According to DD-r²SCANH with spin-orbit coupling, thortveitite-type Sc<sub>2</sub>Ge<sub>2</sub>O<sub>7</sub> (C2/m, #12) has a calculated bandgap energy of 7.77 eV.
According to r²SCAN+rVV10, Ag1 Cd23 Hg8 Te32 (P-42m, #111) has a calculated bandgap energy of 0.00 eV.